kagome CsTi₃Bi₅ was studied in r2SCAN+rVV10, where its calculated density equals 8.06 g/cc, its energy above the convex hull of competing phases equals -46 meV atom⁻¹, its E_coh equals 3.53 eV atom⁻¹ and its electronic DOS g(EF) equals 0.51 per eV per atom.

Within HSE, tavorite-type LiMg(SO₄)F is found to have a calculated smallest valence-to-conduction band separation at the same k-point of 8.28 eV.

Sr₂PaCmO₆ (space group P2₁/c) was studied in r²SCAN, where its calculated density equals 7.72 g/cc, its energy above the convex hull of competing phases equals -12 meV atom⁻¹ and its E_coh equals 6.62 eV atom⁻¹.

Within r²SCAN, ZrNbBe₄ (space group F4̄3m) is found to have a V/N of 12 Å^3/atom.